Within DFT (r2SCAN), rhombohedral Ba<sub>3</sub>Pt<sub>2</sub>AuAs<sub>3</sub> (R32) is found to have a computed band gap of 0.00 eV. tetragonal CuAlSnS<sub>4</sub> (I-4) was studied in DFT (r2SCAN) (remark: without LO-TO splitting), where its top optical phonon equals 442 cm-1. Within PBEsol+DMFT, hexagonal TiZnAl (P-6m2) is found to have a computed band gap of 0.00 eV. rhombohedral CaPdZnGe (R3m) was studied in hybrid DFT (HSE06) (remark: doubtful: it includes the strain energy of another functional's geometry), where its energy of formation equals -0.58 eV/atom. Sc2HfN2 (R-3m) was studied in DFT (PBEsol), where its density of states within about 0.2 eV of the Fermi level equals 0.467 states/eV per atom, its shear modulus (Hill average) equals 54.45 GPa, its Young's modulus (Hill average) equals 145.2 GPa, its elastic constant C11 equals 339.3 GPa, its elastic constant C12 equals 77.26 GPa and its elastic constant C13 equals 54.94 GPa. Lu2C3N6 (R32) (+2.25% biaxial strain in the (10-10) plane, other dimensions held) was studied in DFT (r2SCAN), where its mean distance to the nearest neighbour equals 1.426 Å, its shortest distance from N to its first shell of neighbours equals 1.228 Å and its longest distance from N to its first shell of neighbours equals 1.228 Å. Within DFT (r2SCAN), tetragonal V<sub>2</sub>In (I4/mmm) ((001) plane strained biaxially by -3%, remaining dimensions unchanged) is found to have a lowest optical phonon at the zone centre (negative if imaginary) of 179.8 cm⁻¹. hexagonal MgPdGa (P-6m2) was studied in BEEF-vdW, where its density of states within about 0.2 eV of the Fermi level equals 0.295 states/eV per atom, its mean Fermi velocity equals 8.778 10⁵ m/s, its Drude plasma energy (mean over directions) equals 6.219 eV, its Drude plasma energy (in the basal plane) equals 6.873 eV, its Drude plasma energy (along c) equals 4.642 eV and its resistivity times mean free path, ρλ (mean over directions) equals 12.48 10⁻¹⁶ Ω m².